anatase TiO2 [I41/amd], Ag substituting for Ti, 1 in 10; r2SCAN+D3(BJ); total spin magnetic moment of the cell 1 μB; largest on-site spin moment 0.356 μB
HfN₃Sc₂ [P3̄m1], neutral interstitial carbon (Cᵢ), 24-atom supercell; DFT (r2SCAN); electronic DOS in a window of about ±0.4 eV centered on the Fermi energy 0.177 states/eV per atom
Hg₃STe₂ [Cmc2₁]; DFT (LDA) (remark: doubtful: it includes the strain energy of another functional's geometry); formation energy -0.18 eV per atom
Mn₅Ta₄V [P4/mmm], (101)-oriented surface, d_slab = 11.7 Å; DFT-PBEsol; surface energy per unit area 3.72 J/m²